Calculated properties

[BLYP] tetragonal HfNbRh6 in P4/mmm: enthalpy of formation = -0.64 eV per atom
[PBEsol] hexagonal CsCaAt3 in P63/mmc: enthalpy of formation = -1.56 eV per atom